L10 PdAu (110) (10.0 Å thick layer) was studied in GGA-PBEsol, where its surface energy σ equals 1.61 J/m^2.
Within rev-vdW-DF2, delta′-NbN (101̄0) in P6₃/mmc, no. 194 (7.8 Å thick layer) is found to have a work function of 3.88 eV. As measured, NbN (phase not stated) has a work function of 3.92 eV.